Calculations on AlCl2I adsorbed on Al/Ni-terminated NiAl(110) with detailed balance with unit sticking on r2SCAN+rVV10//rev-vdW-DF2 (remark: the same calculation in rev-vdW-DF2 missed its lab check on binding energies; a pose with a barely broken bond is lower; some starts fell apart, so it may be short-lived) yield a log10 of the desorption rate constant in s⁻¹ (200 °C) of -3.6, a log10 of the desorption rate constant in s⁻¹ (300 °C) of -0.1 and a log10 of the desorption rate constant in s⁻¹ (400 °C) of 2.4.

With detailed balance with unit sticking on optB88-vdW//rev-vdW-DF2, we obtain for F atom adsorbed on the Mo(110) surface (remark: the same calculation in rev-vdW-DF2 missed its lab check on binding energies) a log10 of the desorption rate constant in s⁻¹ (200 °C) of -40.1, a log10 of the desorption rate constant in s⁻¹ (300 °C) of -30.6 and a log10 of the desorption rate constant in s⁻¹ (400 °C) of -23.9.

Calculations on SiCl₂(CH₃)₂* on Ru(0001) with detailed balance with unit sticking on optB88-vdW//rev-vdW-DF2 (remark: the same calculation in rev-vdW-DF2 missed its lab check on binding energies) yield a log10 of the desorption rate constant in s⁻¹ (200 °C) of 8.8, a log10 of the desorption rate constant in s⁻¹ (300 °C) of 10.0 and a log10 of the desorption rate constant in s⁻¹ (400 °C) of 10.9.

Calculations on adsorbed SiClI₃ on Si-terminated tetragonal WSi₂(112) with detailed balance with unit sticking on rev-vdW-DF2 (remark: this method missed its lab check on binding energies; an adsorbate has partly split) yield a log10 of the desorption rate constant in s⁻¹ (200 °C) of 4.5, a log10 of the desorption rate constant in s⁻¹ (300 °C) of 6.6 and a log10 of the desorption rate constant in s⁻¹ (400 °C) of 8.0.

Calculations on CH3C(CH2)OH adsorbed on Al/Co-terminated CoAl(110) with detailed balance with unit sticking on rev-vdW-DF2 (remark: this method missed its lab check on binding energies) yield a log10 of the desorption rate constant in s⁻¹ (200 °C) of 1.9, a log10 of the desorption rate constant in s⁻¹ (300 °C) of 4.8 and a log10 of the desorption rate constant in s⁻¹ (400 °C) of 6.8.

Calculations on CH2CHCHO adsorbed on Cu(111) with detailed balance with unit sticking on rev-vdW-DF2 (remark: this method missed its lab check on binding energies) yield a log10 of the desorption rate constant in s⁻¹ (200 °C) of 9.6, a log10 of the desorption rate constant in s⁻¹ (300 °C) of 11.0 and a log10 of the desorption rate constant in s⁻¹ (400 °C) of 11.9.

Calculations on MoCl₄/Mo₃Si(110) (Si-terminated) with detailed balance with unit sticking on optB88-vdW//rev-vdW-DF2 (remark: the same calculation in rev-vdW-DF2 missed its lab check on binding energies) yield a log10 of the desorption rate constant in s⁻¹ (200 °C) of -14.7, a log10 of the desorption rate constant in s⁻¹ (300 °C) of -9.0 and a log10 of the desorption rate constant in s⁻¹ (400 °C) of -4.9.

With detailed balance with unit sticking on optB88-vdW//rev-vdW-DF2, we obtain for SiBrCl3 adsorbed on Si-terminated Mo5Si3(110) (remark: the same calculation in rev-vdW-DF2 missed its lab check on binding energies) a log10 of the desorption rate constant in s⁻¹ (200 °C) of 11.3, a log10 of the desorption rate constant in s⁻¹ (300 °C) of 12.1 and a log10 of the desorption rate constant in s⁻¹ (400 °C) of 12.6.